Computed values

MnCrWO6 (space group P42nm) by r2SCAN+U -> maximum spin polarization of the current over all directions 0.0 %, maximum altermagnetic spin splitting 0.00 eV, average altermagnetic spin splitting 0.000 eV, energy of the lowest non-altermagnetic order relative to the lowest altermagnetic order -6.9 meV per magnetic atom
Fe2O3 (space group C2) by r2SCAN+U -> calculated density 4.86 g cm⁻³, energy relative to competing phases 46 meV atom⁻¹ [observed: Fe2O3 (haematite, R-3c): density = 5.3 g/cm³ (specific gravity)]
Be4CoB (space group F-43m) by GGA-PBE -> E_form 0.1 eV/atom
Na2SbAsSe4 (space group Pc) by HSE -> theoretical band gap Eg 1.5 eV
Ag2FeGeSe4 (space group Pc) by r²SCAN -> magnetic moment 0.0 μ_B/atom
Fe2OF4 (space group P2/m) by r2SCAN+U -> E_form -2.4 eV/atom
Ag2RaSi2 (space group I4/mmm) by r²SCAN -> calculated density 7.24 g cm⁻³, E_coh 3.46 eV/atom, density of states at the Fermi level 0.407 per eV per atom
AuLaAs2 (space group P21/m) by r²SCAN -> G-modulus 41 GPa, Young's modulus 105 GPa
Ni3Zn (space group I4/mmm) by r²SCAN -> maximum magnetic moment on an individual atom 0.53 μB, μ_0M_s 0.33 T, abs(P(EF)) 62 %, E(lowest non-FM order) − E(FM) 19 meV per magnetic atom
PtBaO3 (space group P63/mmc) by HSE -> theoretical band gap Eg 3.5 eV
CuFeF5 (space group P-1) by r2SCAN+U -> magnetic moment 0.0 μ_B/atom
LuO2H (space group R-3m) by r2SCANh -> theoretical Eg^dir 5.41 eV, calculated density 7.81 g cm⁻³, energy relative to competing phases 37 meV atom⁻¹